{"compound": "Mn4AgC2As", "space_group": "P-6m2", "method": "r²SCAN", "θ_D from the mean sound velocity [K]": 426.4}
{"compound": "LAO (LaAlO3)", "space_group": "Imma", "method": "GGA-PBEsol", "θ_D from the mean sound velocity [K]": 545.1}
{"compound": "Sc2Al2GaN5", "space_group": "R-3m", "method": "r²SCAN", "θ_D from the mean sound velocity [K]": 859.1}
{"compound": "CaPb2S3", "space_group": "P-3m1", "method": "HISS", "θ_D from the mean sound velocity [K]": 275.6}
{"compound": "RbHg2GaTe4", "space_group": "I222", "system": "on the lattice of RbHg2InTe4", "method": "GGA-PBEsol", "θ_D from the mean sound velocity [K]": 110.3}
{"compound": "Mg3RuPd2InPb2", "space_group": "Amm2", "method": "r²SCAN", "θ_D from the mean sound velocity [K]": 216.4}
{"compound": "H8Co3P2O12", "space_group": "P2_1/c", "method": "GGA-PBEsol", "θ_D from the mean sound velocity [K]": 532.6}
{"compound": "CuBiO2", "space_group": "P2_1/m", "method": "r²SCAN+D3(BJ)", "θ_D from the mean sound velocity [K]": 228.0}
{"compound": "HfTiNbPb", "space_group": "P4mm", "method": "r²SCAN", "θ_D from the mean sound velocity [K]": 270.0}
{"compound": "anatase titania", "method": "Buckingham (force field)", "θ_D from the mean sound velocity [K]": 577.8, "measured": "TiO2 (rutile, P42/mnm): Debye temperature 760 K"}
{"compound": "CaCu2Ga", "space_group": "R-3m", "system": "on the lattice of CaCu2Al", "method": "HSE", "θ_D from the mean sound velocity [K]": 302.1}
{"compound": "Ba2TiO3H", "space_group": "Immm", "method": "SevenNet-l3i5 (machine-learned potential)", "θ_D from the mean sound velocity [K]": 353.2}
{"compound": "IrCu", "space_group": "I4_1/amd", "method": "HSE", "θ_D from the mean sound velocity [K]": 328.2}
{"compound": "ScTiNi", "space_group": "Pnma", "method": "HSE", "θ_D from the mean sound velocity [K]": 410.4}
{"compound": "CuZrN2", "space_group": "P3m1", "method": "GGA-PBEsol", "θ_D from the mean sound velocity [K]": 486.6}
{"compound": "CuPtNi2Al2", "space_group": "Amm2", "method": "HSE", "θ_D from the mean sound velocity [K]": 377.2}
{"compound": "Cs2Ag2ZrSe4", "space_group": "C222", "method": "GGA-PBEsol", "θ_D from the mean sound velocity [K]": 172.2}
{"compound": "TiNi2Zn", "space_group": "P4/mmm", "method": "GGA-PBEsol", "θ_D from the mean sound velocity [K]": 378.3}
{"compound": "Cd4BeS5", "space_group": "I-4m2", "method": "r²SCAN", "θ_D from the mean sound velocity [K]": 256.2}
{"compound": "Ti5Al3", "space_group": "Cmmm", "method": "GGA-PBEsol", "θ_D from the mean sound velocity [K]": 529.0}
{"compound": "KHBr2", "space_group": "R-3m", "method": "r²SCAN", "θ_D from the mean sound velocity [K]": 74.17}
{"compound": "RuBi2", "space_group": "C2/m", "method": "r²SCAN", "θ_D from the mean sound velocity [K]": 129.0}
{"compound": "copper selenophosphate (Cu3PSe4)", "space_group": "I-42m", "method": "r²SCAN", "θ_D from the mean sound velocity [K]": 286.9}
{"compound": "Cs3Au2I", "space_group": "P4/mmm", "method": "vdW-DF2", "θ_D from the mean sound velocity [K]": 103.6}
{"compound": "Pd3Cu3Sn2", "space_group": "Pmmm", "method": "GGA-PBEsol", "θ_D from the mean sound velocity [K]": 263.0}
{"compound": "InGeSb", "space_group": "Cm", "method": "PET-MAD-S 1.6 (machine-learned potential)", "θ_D from the mean sound velocity [K]": 185.9}
{"compound": "Ca2PbO3", "space_group": "P-3m1", "method": "DFT-LDA", "θ_D from the mean sound velocity [K]": 453.3}
{"compound": "Pd2In3Bi", "space_group": "Fmm2", "method": "HSE", "θ_D from the mean sound velocity [K]": 200.8}
{"compound": "EuPtAl2", "space_group": "R-3m", "method": "MACE-MPA-0 (machine-learned potential)", "θ_D from the mean sound velocity [K]": 247.4}
{"compound": "UCu2P2O10", "space_group": "C2/m", "method": "GGA-PBEsol", "θ_D from the mean sound velocity [K]": 359.8}
{"compound": "Li3SbO4", "space_group": "C2/m", "method": "GGA-PBEsol", "θ_D from the mean sound velocity [K]": 468.9}
{"compound": "NiMo5", "space_group": "Cmmm", "method": "GGA-PBEsol", "θ_D from the mean sound velocity [K]": 360.6}